Computed values

At the DFT (r2SCAN) level, clerite (MnSb2S4) shows a hole mass (along b) of 1.2 m_e, a hole mass (along c) of 1.8 m_e and a hole mass (along a) of 2.7 m_e.
According to r2SCAN+rVV10, LaRuSb3 (Pbcm, orthorhombic) has a quadrupole coupling size (Ru) of 23.1 MHz and a highest NQR line (Ru) of 6.50 MHz.
According to DFT (r2SCAN), Na2Cu2Se3 (C2/m, monoclinic) has a nearest neighbours (Cu–Se) of 2.42 Å and a nearest neighbours (Na–Se) of 2.88 Å.
According to DFT (r2SCAN), CrUOSe2 (C2/m) has a volume of 18 Å³ per atom.
According to DFT (r2SCAN), ZrMn2Pd8 (C2/m) has an energy of formation of -0.5 eV per atom.
According to r2SCAN+rVV10, Rb2TiBr5Cl (I4mm, tetragonal) has a band centre from the valence band top (filled shells, Cl 3p) of -2.32 eV.
At the DFT (r2SCAN) level, Rb2FeTe3O12 (R-3m, rhombohedral) shows an energy above hull of 0.0 meV/atom, a cohesive energy of 3.95 eV/atom, a density of 5.21 g/cm³ and a formation energy with spin-orbit coupling of -1.328 eV/atom.
At the DFT (r2SCAN) level, Ba2CuZn (Amm2, orthorhombic) shows an energy of formation of -0.1 eV per atom.
According to DFT (r2SCAN), LaMgZn2In (I-4m2) has a volume of 22 Å³ per atom.
At the DFT (r2SCAN) level, BaSi2O2N2 (Cmc21, orthorhombic) (remark: elastically unstable) shows an elastic constant (C11) of 234 GPa, an elastic constant (C12) of 33.4 GPa, an elastic constant (C13) of 53.7 GPa, an elastic constant (C22) of 169 GPa, an elastic constant (C23) of 53.0 GPa and an elastic constant (C33) of 288 GPa.
According to r2SCAN shifted to the HSE06 gap, CaHf15O31 (P1) has a refractive index at 589 nm (at 36° from b) of 2.04, a refractive index at 589 nm (at 40° from c) of 2.09 and a refractive index at 589 nm (at 51° from c) of 2.10.
According to hybrid DFT (HSE06), K4Eu2UGe4O16 (P-1, triclinic) has a calculated least direct gap of 3.61 eV.
According to DFT (r2SCAN), CaAg2Ga4 (C2/m, monoclinic) has a states at the Fermi level per eV per atom of its element (Ca 3d) of 0.36, a states at the Fermi level per eV per atom of its element (Ag 4d) of 0.063, a states at the Fermi level per eV per atom of its element (Ga 4s) of 0.073 and a states at the Fermi level per eV per atom of its element (Ga 4p) of 0.35.
According to r2SCAN+U, MnFe2Sb2(PO4)6 (R-3) has an electrons per atom (filled shells, Sb 5p) of 1.1, a band centre from the valence band top (filled shells, Sb 5p) of -7.18 eV, an electrons per atom (filled shells, P 3p) of 1.0, a band centre from the valence band top (filled shells, P 3p) of -5.42 eV, an electrons per atom (filled shells, O 2p) of 5.1 and a band centre from the valence band top (filled shells, O 2p) of -3.13 eV.
At the r2SCAN shifted to the HSE06 gap level, TlSc2IO8 (Cmmm, orthorhombic) shows an onset of direct absorption at 1 per μm of 3.97 eV, a calculated onset above band gap of 1.00 eV, an onset of direct absorption at 10 per μm of 4.51 eV, a direct absorption at 589 nm of 0.00 per μm and an efficiency of an ideal solar cell 0.5 μm thick by direct absorption of 0.1 %.
According to DFT (r2SCAN), Na3Bi2ScO6 (C2/m, monoclinic) has a distance to the next valence band of 0.85 eV.